Computed values

r2SCAN meta-GGA run on baddeleyite-type hafnia, Br_O, most stable configuration of each charge state (remark: the supercell may bias an open shell's anisotropy; not checked against measurements) finished: lowest principal value of the elastic dipole (positive if it expands the crystal) (charge 0) = 4.6 eV, middle principal value of the elastic dipole (positive if it expands the crystal) (charge 0) = 10.8 eV, highest principal value of the elastic dipole (positive if it expands the crystal) (charge 0) = 26.9 eV
r²SCAN with semicore states run on amorphous Ga2O3 (a-Ga2O3), O atom (bonded to 3 Ga at 1.88 to 1.90 Å), sample 3, generated by quenching, no defect introduced (remark: such values missed their lab check; a learned potential made the glass) finished: quadrupole coupling C_Q of ¹⁷O = 6.37 MHz
r2SCAN meta-GGA run on N_O defect in amorphous In2O3, O site, first-shell In at 2.15, 2.17, 2.20 and 2.33 Å in the undefected cell (remark: a learned potential made the glass; not checked against measurements, and a related check on crystals missed; a single hole may be bound too weakly; one site in one model) finished: effective correlation energy U = 0.41 eV
r2SCAN meta-GGA run on amorphous indium gallium zinc oxide with an atomic ratio of In:Ga:Zn = 10:1:1, Ga atom (bonded to 6 O; 2.61 Å from the defect) at interstitial H (charge -1; as a hydroxyl; nearest metals In at 2.6 Å, Ga at 2.6 Å, Ga at 2.8 Å, In at 2.8 Å and In at 3.1 Å) (remark: such values missed their lab check; a learned potential made the glass; it may ionize in a larger cell; metals trap two of the electrons, and in HSE06 such forms are almost never as stable as charge +1; includes a lasting rearrangement of the glass; the sign means little, as η is near 1) finished: quadrupole coupling C_Q of ⁷¹Ga = -10.8 MHz, field-gradient asymmetry η = 0.91
r²SCAN+rVV10 on rescaled rev-vdW-DF2 geometries run on subsurface interstitial C under the Ru/Si-terminated CsCl-type RuSi(110) surface, 1.4 C atoms/nm², most stable site up to 2.15 Å deep (remark: the same calculation in rev-vdW-DF2 missed its lab check on pure metals) finished: absorption energy (C taken from gaseous CH4 minus 2 H2, negative if exothermic) = 3.62 eV, energy relative to C on the surface = 1.08 eV
HSE06 on r²SCAN geometries run on InGaZnO4 in a low-density amorphous state at 5.53 g/cm³, O atom (bonded to 2 In, 1 Ga and 1 Zn; 2.66 Å from the defect) at an O vacancy (charge 0; the missing O was bonded to 1 In, 1 Ga and 2 Zn; nearest metals In at 1.9 Å, Zn at 2.0 Å, Zn at 2.2 Å, Ga at 2.3 Å and Zn at 3.6 Å) (remark: such values missed their lab check; a learned potential made the glass) finished: quadrupole coupling C_Q of ¹⁷O = 3.97 MHz
r²SCAN+rVV10 run on polar orthorhombic (Pca21) ZrO2 with Er on 6.25% of the cation sites and compensating vacancies on 1.56% of the O sites, (111) film at 0% biaxial strain, one quasi-random Zr30Er2O63 cell, single domain, axis 1 the long one and 3 along the polarization as counted from fluorite finished: clamped-ion piezoelectric constant e33 = 0.61 C/m², internal-strain part of the piezoelectric constant e33 = -2.04 C/m², clamped-ion elastic constant C33 = 417 GPa
HSE06 hybrid DFT run on orthorhombic Pca2_1 ZrO2 with Y and Ge on 6.25% and 3.12% of the cation sites and compensating V_O on 1.56% of the O sites, mechanically free, single Zr29Y2GeO63 SQS, monodomain, long axis as 1, polarization as 3, sign of P taken from the fluorite reference (remark: not checked against measurements; functionals disagree widely) finished: piezoelectric constant d33 = -0.3 pm/V, piezoelectric constant d33,f of a clamped film (along c) = -1.83 pm/V
r²SCAN+rVV10 run on tetragonal (P4mm) PbTiO3(001) sandwiched between RuO2-terminated SrRuO3(001) electrodes under short-circuit conditions, 9 cation planes thick, ending in PbO, cubic perovskite SrRuO3 strained to fit the film, abrupt single-domain model, at the interface that the polarization points away from (remark: not checked against measurements) finished: distance from the film's outermost cations to the electrode's first plane = 2.18 Å, buckling of the electrode's first plane = 0.08 Å, Bader charge of the nearer half of the electrode = -0.52 e/nm², mean Bader charge of the film's outermost O = -1.15 e, greatest height of the film's O beyond its outermost cations = 0.14 Å
r2SCAN meta-GGA run on beta-silicon nitride (space group P63/m, No. 176), O_i-V_Si associate, charge +3, C1 symmetry, atom: the defect's O, with 2 N as neighbours finished: single-atom (Einstein) wavenumber (stiffest axis, with all other atoms held) = 705 cm-1, single-atom (Einstein) wavenumber (middle axis, with all other atoms held) = 643 cm-1, single-atom (Einstein) wavenumber (softest axis, with all other atoms held) = 349 cm-1
HSE06 on r²SCAN geometries run on non-crystalline In-Ga oxide of metal composition In:Ga = 2:1, O vacancy holding one H (charge 0; as H on metal; the missing O was bonded to 2 In and 2 Ga; nearest metals Ga at 1.9 Å, Ga at 2.1 Å, In at 2.2 Å, In at 2.6 Å and Ga at 3.4 Å) (remark: not checked against measurements; a learned potential made the glass; it may ionize in a larger cell; this form is never the stable one in HSE06) finished: standard deviation of the whole ESR pattern from In, Ga and H hyperfine splittings = 492.6 mT, standard deviation of the whole ESR pattern from In, Ga and H hyperfine splittings (without the nucleus that adds most) = 31.3 mT, participation ratio of the spin (as a share of a cell of about 180 atoms) = 0.034
ωB97M-V//r²SCAN+rVV10 run on H/Si(100)-(2×1) at one H per dimer atom, reaction Si-H* + aniline → Si-NHPh* + H2, slab cell with a surface area of 1.18 nm² (remark: r2SCAN+rVV10 missed its lab check on barriers; a lower path may exist) finished: activation barrier (from the adsorbed state) = 1.80 eV, transition-state energy (relative to the separated reactants) = 1.33 eV
TASK run on an O vacancy with added N near the interface of amorphous SiO2 on amorphous InGaZnO4, 2.2 Å into the amorphous InGaZnO4 from interface 1 (remark: one site in one model; a metastable level in HSE06; includes a wider rearrangement of the stack; the same calculation in HSE06 missed its lab check) finished: transition level above valence band of amorphous InGaZnO4 (+2/+1) = 1.44 eV
r2SCAN meta-GGA run on rhenium (space group P63/mmc, No. 194), neutral V_Re (remark: not checked against measurements) finished: formation energy = 3.20 eV
HISS run on near-interfacial V_O defect with one H atom added, a-HfO2 on a-In3GaZn2O8, depth in a-HfO2 = 0.8 Å, relative to interface 1 (remark: one site in one model; the defect moves or rebonds away from this site; a lower structure may be missing; the passivant doesn't stay bonded at the defect; not checked against measurements) finished: passivation reaction energy (negative if exothermic) exchanging atoms with H2 molecules (Fermi level at mid-gap of amorphous In3GaZn2O8) = -1.15 eV
one-shot HSE06 on r²SCAN+rVV10 orbitals and geometries run on free-standing (01-11) film of 6 cation layers cut from hexagonal (P-3m1) La2O3, indexed using lattice parameters 3.9, 3.9 and 6.1 Å, applied biaxial strain of -2%, nothing adsorbed (remark: this method missed its lab check; the k-mesh can miss a band edge) finished: ionisation energy (from the bulk band edge, mean of both faces) = 6.10 eV
r²SCAN+rVV10 run on gold atom replacing selenium in a free-standing InSe monolayer (remark: the same atoms are lower as another defect; such values missed their lab check) finished: transition level above valence band (+1/0) = 1.24 eV, transition level below conduction band (+1/0) = 0.83 eV, transition level relative to the vacuum level (+1/0) = -5.03 eV
r²SCAN ΔSCF on r²SCAN+rVV10 geometries run on clean (100)-oriented MgO surface, C atom (bonded to 3 H and In; one of 3 alike) of intact adsorbed InMe3, coverage 0.71 × 10¹⁴ cm⁻² (remark: its lab check passed, but had no case like this) finished: core-level C 1s binding energy (from the vacuum level of the adsorbate-free surface, calibrated to one measured line) = 288.00 eV
r²SCAN+rVV10 run on Mo(110) with one threefold-site O atom per two top-layer Mo atoms (2×1 periodicity), surface Mo atom (bonded to O and 10 Mo, and to N of the adsorbate; 1.1 Å below the adsorbate-free surface's top heavy atom; one of 2 alike) beside intact adsorbed NH2, coverage 0.89 × 10¹⁴ cm⁻² finished: bond length Mo-O = 2.10 Å, shortest bond length Mo-Mo = 2.59 Å, longest bond length Mo-Mo = 3.23 Å, bond length Mo-N (to the adsorbate) = 2.17 Å
r²SCAN ΔSCF run on non-crystalline Ga-Zn oxide of metal composition Ga:Zn = 2:1, Ga atom (neighbours O at 1.82, 1.88 and 1.94 Å; H at 1.58 Å; nearest metal Zn at 2.88 Å; 1.58 Å from the defect) at interstitial H (charge -1; as H on metal; nearest metals Ga at 1.6 Å, Ga at 1.9 Å, Ga at 2.6 Å, Zn at 2.7 Å and Zn at 3.2 Å) (remark: not checked against measurements; a learned potential made the glass; usually not the lowest form at this charge; without the cell's charged background, about 0.2 eV higher per unit of positive charge) finished: core-level Ga 2p binding-energy shift (relative to its element's mean in the defect-free film) = 0.20 eV
r2SCAN meta-GGA run on cubic Laves phase Cu2Mg (remark: not checked against measurements) finished: ballistic conductance per area (across the (001) plane) = 0.919 ×10¹⁵ S/m², ballistic conductance per area (across the (110) plane) = 0.959 ×10¹⁵ S/m², ballistic conductance per area (across the (111) plane) = 0.901 ×10¹⁵ S/m², ballistic conductance per area (mean over all planes) = 0.936 ×10¹⁵ S/m²
r²SCAN-D4//ωB97X-D3(BJ) run on gas-phase dissociation Te(SiMe3)F → TeF + SiMe3 (remark: not checked against measurements) finished: bond dissociation energy at 0 K = 2.72 eV
RPBE//rev-vdW-DF2 run on decomposition of adsorbed BH2N(C(CH3)(NCH(CH3)2))(CH(CH3)2) to adsorbed BHN(C(CH3)(NCH(CH3)2))(CH(CH3)2) and adsorbed H on Co(0001) (remark: the reactant is unbound in this method, so this means little) finished: activation barrier from the adsorbed reactant = 0.87 eV
HSE06 hybrid DFT run on Sn_Mo point defect in suspended monolayer 2H-MoSe2 (remark: such sites, shapes and spins missed their lab check) finished: distance from the Sn atom to its nearest neighbour, Se (charge +1) = 2.66 Å, Bader charge of the Sn atom (charge +1) = 1.34 e, distance from the Sn atom to its nearest neighbour, Se (charge 0) = 2.64 Å, Bader charge of the Sn atom (charge 0) = 1.36 e, net spin moment (charge -1) = 1 μB, distance from the Sn atom to its nearest neighbour, Se (charge -1) = 2.62 Å
HSE06 hybrid DFT run on sapphire (aluminum oxide), V_Al, charge +2, spin 3/2, about C1 symmetry, nucleus: O with 3 Al at 1.87 to 1.93 Å, with the most spin, mean of 2 alike (remark: a lower, rearranged state exists; the state is in doubt) finished: isotropic ¹⁷O hyperfine coupling a = -16.8 MHz, axial ¹⁷O hyperfine coupling b (A∥ = a + 2b) = -40.9 MHz, quadrupole coupling eQVzz/h of ¹⁷O = -13.2 MHz, field-gradient asymmetry η = 0.21, net spin on the atom (in its Voronoi cell) = 0.791 electrons, net s spin on the atom (in its PAW sphere) = 0.012 electrons
LAK + Boltzmann transport with a constant relaxation time run on Ta6Ga5 (space group P63/mmc), r2SCAN structure (remark: the same calculation in r2SCAN missed its lab check on Hall coefficients for a constant mean free path) finished: ordinary weak-field Hall coefficient at 295 K (negative if electron-like) (field along a) = 9.12 ×10⁻¹⁰ m³/C, ordinary weak-field Hall coefficient at 295 K (negative if electron-like) (field along c) = 5.51 ×10⁻¹⁰ m³/C, ordinary weak-field Hall coefficient at 295 K (negative if electron-like) (averaged over directions) = 7.92 ×10⁻¹⁰ m³/C
r2SCAN meta-GGA run on amorphous In-Ga-Zn oxide (In:Ga:Zn = 3:1:2), Zn atom (bonded to 5 O; 3.67 Å from the defect) at an O vacancy holding one H (charge +1; as H on metal; the missing O was bonded to 2 In and 1 Ga; nearest metals In at 2.0 Å, In at 2.4 Å, Ga at 2.4 Å, Ga at 3.2 Å and Zn at 3.5 Å) (remark: such values missed their lab check; a learned potential made the glass) finished: quadrupole coupling C_Q of ⁶⁷Zn = 28.3 MHz, field-gradient asymmetry η = 0.55
vdW-DF2 run on Pt(MeCp)Me3 adsorbed on bare Cu(111), molecularly adsorbed at 1.14 per nm² (remark: the same calculation in r2SCAN+rVV10 missed its lab check) finished: adsorption energy (negative if bound) = -0.56 eV
GGA-PBEsol run on C interstitial at the Σ3 (112)[1-10] symmetric tilt grain boundary in CsCl-type RhAl, 0.87 nm² per solute atom (remark: not checked against measurements) finished: Rice-Wang change in the work of separation per solute atom (negative if embrittling) (solute at its most stable site on either fracture surface) = -1.16 eV
ωB97M-V//ωB97X-D3(BJ) run on the gas-phase protolysis In(CH3)3 + N2H4 → In(NH2NH)(CH3)2 + CH4 finished: Eckart tunneling factor at the highest transition state (100 °C) = 7.1, Eckart tunneling factor at the highest transition state (200 °C) = 3, Eckart tunneling factor at the highest transition state (300 °C) = 2, Eckart tunneling factor at the highest transition state (400 °C) = 1.7
HSE06 on r²SCAN geometries run on amorphous indium gallium zinc oxide with an atomic ratio of In:Ga:Zn = 5:1:6, O atom (bonded to 2 In, 1 Ga and 1 Zn; 2.49 Å from the defect) at an O vacancy (charge +2; the missing O was bonded to 1 In, 1 Ga and 2 Zn; nearest metals Zn at 2.0 Å, Ga at 2.1 Å, In at 2.3 Å, Zn at 2.8 Å and Zn at 3.0 Å) (remark: such values missed their lab check; a learned potential made the glass) finished: quadrupole coupling C_Q of ¹⁷O = -3.01 MHz
r²SCAN + Landauer transport run on Mn substituting for Ru at the Σ3 (111)[1-10] symmetric tilt grain boundary in CsCl-type RuAl, 3.24 solute atoms/nm² (remark: this method missed its lab check on pure metals' clean boundaries; the functionals differ widely on the added resistance; what a magnetic solute adds depends strongly on the functional; may not be converged) finished: specific resistance added to the clean boundary's = 0.14 fΩ m², specific resistance = 1.64 fΩ m², mean electron reflection probability = 69.5 %, Landauer conductance per area = 0.4232 ×10¹⁵ S/m²